Calculated properties

| Formula | Symmetry | Functional | Remark | Result | measured |
|---|---|---|---|---|---|
| LiIrP2 | P63/mmc | DFT-HSE06 | - | calculated band gap 0.35 eV | - |
| VMnSb | No. 129 | DFT-r2SCAN | the magnetic order is undecided | net spin moment 0.32 Bohr magnetons per atom | - |
| CrV2N3 | No. 166 | DFT-PBE | - | ρ 6.39 g/cc; energy above the convex hull of competing phases 30 meV atom⁻¹; E_coh 6.04 eV per atom; DOS at the Fermi level 0.33 per eV per atom | - |
| Na2PtO3 | No. 12 | r2SCAN+rVV10 | - | calculated band gap 1.90 eV | - |
| MgGaSbTe | No. 160 | r2SCAN+rVV10 | - | E_form -0.53 eV per atom | - |
| BeSbF5 | No. 4 | DFT-r2SCAN | - | calculated band gap 5.66 eV | - |
| LiMnF4 | No. 1 | r2SCAN+U | - | E_form -2.84 eV per atom | - |
| Zr5Sn3Si | No. 193 | DFT-r2SCAN | - | ρ 7.28 g/cc; energy above the convex hull of competing phases -49 meV atom⁻¹; E_coh 5.54 eV per atom; DOS at the Fermi level 0.52 per eV per atom | - |
| AgAu | No. 166 | DFT-r2SCAN | - | shear modulus 27 GPa; modulus of elasticity in tension 75 GPa | - |
| Rb2K4O3 | C2/m | an optimally tuned hybrid with spin-orbit coupling | - | calculated band gap 4.01 eV | - |
| Rb2Te3 | No. 71 | DFT-HSE06 | - | calculated band gap 1.25 eV | - |
| tellurantimony (Sb2Te3) | - | r2SCAN+rVV10 | - | E_form -0.13 eV per atom | formation enthalpy = -56.5 kJ/mol (rhombohedral, 298 K) |